Simulation summary

strontium calcium arsenide SrCa2As2 [P-3m1], +2.4% biaxial strain in the (0001) plane, other dimensions held by optB88-vdW => energy relative to the unstrained cell 10.67 meV/atom, mean in-plane stress, positive in tension 2.219 GPa
InAl2GaAs2Sb2 [Pm], +1.5% biaxial strain in the (010) plane by PBEsol => energy relative to the unstrained cell 4.093 meV/atom, mean in-plane stress, positive in tension 1.601 GPa
zinc sulfide ZnS [P3m1], -1% biaxial strain in the (11-20) plane by Stillinger-Weber (force field) => energy relative to the unstrained cell 1.253 meV/atom, mean in-plane stress, positive in tension -1.058 GPa
3R-GaAgO2, -1% uniaxial strain along [0001] by r2SCAN+D4 => energy relative to the unstrained cell 1.780 meV/atom, uniaxial stress, positive in tension -4.396 GPa
Ca2LiPSe [P4/mmm], -3% biaxial strain in the (001) plane by LDA => energy relative to the unstrained cell 21.15 meV/atom, mean in-plane stress, positive in tension -4.934 GPa
2H delafossite AlAgO2, +3.38% shear strain between [11-20] and [0001] by r2SCAN => energy relative to the unstrained cell 0.740 meV/atom, shear stress 0.618 GPa
AlGa3PAs3 [Amm2], +1.5% biaxial strain in the (001) plane by r2SCAN => energy relative to the unstrained cell 3.885 meV/atom, mean in-plane stress, positive in tension 1.839 GPa
Zn3Mg2SSe4 [R3m], +1.6% biaxial strain in the (10-10) plane, other dimensions held by r2SCAN => energy relative to the unstrained cell 5.112 meV/atom, mean in-plane stress, positive in tension 2.111 GPa